Simulation summary

bare siloxane-terminated α-quartz SiO₂(0001), reaction GaMe3 → GaMe2* + Me* (dissociative adsorption), 1.44 nm² cell by transition-state theory on r2SCAN+rVV10 (remark: this method missed its lab check on barriers; may be largely strain) => base-10 log of the elementary-step rate constant, in s⁻¹, from the adsorbed initial state at 300 °C -15.6, base-10 log of the elementary-step rate constant, in s⁻¹, from the adsorbed initial state at 400 °C -11.6